DFT results

| Compound | Method | Remark | Closest Mo separation at the diffusion saddle point (lowest-barrier hop) [angstrom] | Height above the topmost atom of the clean surface at the saddle point of the lowest-barrier hop [angstrom] | net atomic charge from Bader analysis at the saddle of the easiest hop [e] | Absolute value of the Hirshfeld-projected spin moment on the adatom, easiest-hop TS [μ_B] |
|---|---|---|---|---|---|---|
| Ta adatom on Mo(211) | r2SCAN+rVV10 | the slab's magnetism may be an artefact | 2.41 | 1.10 | 0.23 | 0.05 |